## cubic ordered PbTe0.75Se0.25 (No. 221)
DFT-r2SCAN results
remark: doubtful: the cell and its end members may not have kept one structure
energy of mixing ΔE_mix (reference states: PbTe and PbSe, both in space group Fm-3m): 24.52 meV/atom

## VW3Ge2Si6 (C2/m), (100) surface, 3.9 Å film
DFT-PBEsol results
mean distance to the closest neighbouring atom: 2.468 angstrom
distance between the top and bottom atomic planes of the slab: 2.888 angstrom
shortest interatomic contact: 2.379 angstrom